Simulation summary

compound  symmetry  system  method  remark  E_form [eV]
zinc metavanadate  C2  neutral missing Zn atom, 36-atom supercell, elemental reference states  DFT-PBE  -  6.2
vanadium(IV) selenide  P-3m1  neutral missing vanadium atom, supercell size: 24 atoms, chemical potential limit: Se-rich  PBE+D3(BJ)  -  1.4
spinel cadmium gallium oxide  -  neutral H interstitial defect, 28-atom supercell, elemental reference states  DFT-PBEsol  -  1.4
Cu2InAlO4 (copper indium aluminum oxide)  R-3m  neutral missing Cu atom, 32-atom supercell, elemental reference states  SevenNet-0 (machine-learned potential)  -  0.8
boron nitride  P-6m2  neutral missing N atom (site 2 of 2), supercell size: 36 atoms, chemical potential limit: N-rich  rev-vdW-DF2  -  8.1
B2NP  R3m  neutral P vacancy, 28-atom cell, from the pure elements  DFT (LDA)  -  2.4
MgZnO2 (magnesium zinc oxide)  Cm  neutral missing Zn atom (site 1 of 4), 32-atom supercell, elemental reference states  r²SCAN+D3(BJ)-ATM  doubtful: it includes the strain energy of another functional's geometry  6.4
Bi3SbTe6  -  neutral missing Te atom (site 1 of 6) in a sheet, 20-atom supercell, elemental reference states  MACE-MPA-0+D3(BJ) (machine-learned potential)  -  1.2
ScSbSeTe2  -  neutral antisite Se on the Sb sublattice in a sheet, 35-atom supercell, elemental reference states  SevenNet-0 (machine-learned potential)  -  0.9
In5AlN6 (indium aluminum nitride)  R3  neutral missing N atom (site 4 of 4), 24-atom supercell, elemental reference states  SevenNet-0 (machine-learned potential)  -  1.1
fluorite-type cobalt disilicide  Fm-3m  neutral missing Si atom, supercell size: 24 atoms, chemical potential limit: Co-rich  SevenNet-l3i5 (machine-learned potential)  -  1.5
BiSbSe2Te  R3m  neutral missing Te atom, 35-atom supercell, elemental reference states  MACE-MPA-0+D3(BJ) (machine-learned potential)  -  1.6
W4S5Se3  Pm  neutral W vacancy (site 2 of 4), 24-atom cell, from the pure elements  DFT-PBE  doubtful: it includes the strain energy of another functional's geometry  4.5
Rb4GaVF12 (rubidium gallium vanadium fluoride)  P-3m1  neutral missing F atom (1-fold site), 36-atom supercell, elemental reference states  DFT-r2SCAN  doubtful: it includes the strain energy of another functional's geometry  3.0
molybdenum mononitride  P3m1  neutral O interstitial defect, supercell size: 36 atoms, chemical potential limit: N-rich  DFT-PBEsol  -  1.4
GeSe2  I-42d  neutral Se vacancy, 24-atom cell, Ge-rich  DFT-PBE  -  0.9